MnRh3V2Te3 [Imm2]
functional: the learned potential PET-OMATPES, at its own relaxed structure and not DFT's
volume after relaxation with a machine learning potential: 19.33 Å³ per atom
formation energy from a machine learning potential at its own optimized geometries: -0.414 eV atom⁻¹
formation energy with respect to competing phases, with relaxations and energies from the same ML interatomic potential: 109 meV/atom

NiMnC₂N₂ [P2₁/m, #11]
functional: the learned potential PET-OMATPES, at its own relaxed structure and not DFT's
volume after relaxation with a machine learning potential: 12.97 Å³ per atom
formation energy from a machine learning potential at its own optimized geometries: 0.069 eV atom⁻¹
formation energy with respect to competing phases, with relaxations and energies from the same ML interatomic potential: 285 meV/atom

Mn₂PtBe₂ [I4/mmm, #139]
functional: the learned potential PET-OMATPES, at its own relaxed structure and not DFT's
volume after relaxation with a machine learning potential: 10.36 Å³ per atom
formation energy from a machine learning potential at its own optimized geometries: -0.280 eV atom⁻¹
formation energy with respect to competing phases, with relaxations and energies from the same ML interatomic potential: 213 meV/atom

Rb₂TlGaH₄ [Pmc2₁, #26]
functional: the learned potential PET-MAD, at its own relaxed structure and not DFT's
volume after relaxation with a machine learning potential: 21.68 Å³ per atom
formation energy from a machine learning potential at its own optimized geometries: -0.177 eV atom⁻¹
formation energy with respect to competing phases, with relaxations and energies from the same ML interatomic potential: 82 meV/atom